Simulation summary

Crystal; Space group; Functional; Result
HoNiGa; Pnma; r²SCAN; E_f -0.7 eV/atom
La3NiIr2Zn3; P-62m; r²SCAN; "average QTAIM charge of La 1.40 e; average QTAIM charge of Ni -0.76 e; average QTAIM charge of Ir -1.56 e; average QTAIM charge of Zn -0.10 e"
petedunnite (CaZnSi₂O₆); C2/c; HSE06; calculated energy band gap 6.2 eV
Ba₇I₂Br₁₂; P-6; r2SCAN+rVV10; "Pugh ratio (K/G) 2.64; longitudinal speed of sound 3.03 km/s; transverse acoustic velocity 1.52 km/s; Debye sound velocity v_D 1.71 km/s; Debye characteristic temperature 155 K; minimum lattice thermal conductivity κ_min 0.31 W/m·K"